Simulation summary

Q: What does HSE06 give for the vacancy-F pair (V_Zn–F_O) in zinc monoxide (charge 0, spin 1/2, about C1 symmetry, nucleus: Zn with 4 O at 1.93 to 2.01 Å, 2.01 Å from the atom with the most spin) (remark: the isotropic part lacks core polarization)?
A: The isotropic hyperfine coupling constant of ⁶⁷Zn is -18.1 MHz and the b(⁶⁷Zn) (hyperfine convention A∥ = a + 2b) is 2.26 MHz.

Q: What does DD-PBE0 on HSE06 geometries give for the O-Sn pair (O_i–Sn_Ga) in indium gallium zinc oxide (space group P2/m) (Ga and Zn ordered in rows, charge 0, spin 1/2, about C1 symmetry, nucleus: Zn with 5 O at 1.94 to 2.14 Å, 2.14 Å from the atom with the most spin, mean of 2 alike) (remark: this charge is never the stable one; the isotropic part lacks core polarization)?
A: The isotropic hyperfine coupling constant of ⁶⁷Zn is -24.5 MHz and the b(⁶⁷Zn) (hyperfine convention A∥ = a + 2b) is 0.81 MHz.